Calculated properties

Task: estimate the r2SCAN+rVV10 result for Sc2P [P4/nmm] (on the lattice of Sc2As).
Answer: density of states within about 0.2 eV of the Fermi level 0.768 states/eV per atom

Q: What does SevenNet-l3i5+D3(BJ) (machine-learned potential) give for ordered GaTe$_{0.5}$Se$_{0.5}$ [R3m, No. 160] (-1.5% biaxial strain in the (0001) plane)?
A: The energy relative to the unstrained cell is 2.900 meV/atom and the mean in-plane stress, positive in tension is -1.116 GPa.

Task: estimate the PBEsol result for Li$_2$LaRhO$_4$ [P2/m, No. 10].
Answer: calculated smallest direct gap 1.286 eV

Q: What does HSE06 give for Hf$_2$TaC$_2$N [I4mm, No. 107]?
A: The density of states within about 0.2 eV of the Fermi level is 0.218 states/eV per atom.

Task: estimate the SevenNet-l3i5 (machine-learned potential) result for Cu$_2$SiS$_3$ [Cmc2$_1$, No. 36] (-3% biaxial strain in the (001) plane, other dimensions held).
Answer: lowest optical phonon at the zone centre (negative if imaginary) 68.26 cm⁻¹

Q: What does HSEsol give for Sn$_2$S$_3$ [C2/m, No. 12]?
A: The density of states within about 0.4 eV of the Fermi level is 0.339 states/eV per atom.

Q: What does PBEsol give for ordered AlP$_{0.5}$As$_{0.5}$ [P$\bar{4}$m2, No. 115] (at 2 GPa)?
A: The lowest optical phonon at the zone centre (negative if imaginary) is 108.4 cm⁻¹.

Task: estimate the r2SCANh result for In$_4$PAs$_2$Sb [I$\bar{4}$, No. 82].
Answer: calculated smallest direct gap 0.574 eV

Q: What does HSE06 give for TiAuZnSn [Pmmm, No. 47] (remark: without LO-TO splitting)?
A: The highest zone-center phonon frequency is 256 cm⁻¹.

Task: estimate the AK13 result for InGaAl₃P₅ (indium gallium aluminum phosphide) [R3m].
Answer: mean electron effective mass 0.26 electron masses

Q: What does vdW-DF give for LiYAuIn [F$\bar{4}$3m, No. 216]?
A: The shear modulus (Hill average) is 33.90 GPa, the Young's modulus (Hill average) is 88.21 GPa, the elastic constant C11 is 99.07 GPa, the elastic constant C12 is 61.28 GPa, the elastic constant C44 is 50.12 GPa and the Poisson's ratio (Hill average) is 0.301.

Q: What does HISS give for Ta$_3$W$_2$Mo [Cmm2, No. 35]?
A: The volume is 17 Å³ per atom.

Task: estimate the rVV10 result for WSnMo$_2$S$_8$ [P$\bar{6}$m2, No. 187].
Answer: lowest optical phonon at the zone centre (negative if imaginary) 14.21 cm⁻¹

Q: What does PET-OMAD-S (machine-learned potential) give for BSi$_2$As [I$\bar{4}$2d, No. 122]?
A: The elastic constant C44 is 95.24 GPa, the Poisson's ratio (Hill average) is 0.216, the Vickers hardness (empirical estimate) is 11.20 GPa, the longitudinal speed of sound in a polycrystal is 7.478 km/s, the transverse speed of sound in a polycrystal is 4.500 km/s and the elastic Debye temperature is 586.9 K.

Task: estimate the RPA@r2SCAN result for Ti2Ga3B [Imm2].
Answer: formation energy -0.2 eV per atom

Q: What does PBEsol give for MgCdGe$_2$Bi$_4$ [I$\bar{4}$, No. 82]?
A: The density is 6.802 g/cm³, the mean distance to the nearest neighbour is 2.778 Å, the lattice constant a is 6.594 Å, the lattice constant c is 12.55 Å and the mean distance from Bi to its 4 nearest neighbours is 2.812 Å.